Computed values

DFT (LDA) run on Pb2GeTe4 (space group P21/m) finished: density of states within about 0.4 eV of the Fermi level = 0.278 states/eV per atom